crystal, system, method, remark, E − 0.875 E(perovskite CaTiO3) − 0.125 E(perovskite NaTaO3) [meV per formula unit]
perovskite CaTiO3 with 1 Ca replaced by Na and 1 Ti by Ta in a supercell of 8 formula units, "one quasi-random structure, cell and atomic positions fully optimized", HSE06 on r²SCAN+rVV10 geometries, not checked against measurements; the perovskite cell's tilts and polarity may come from its cation order, 21.0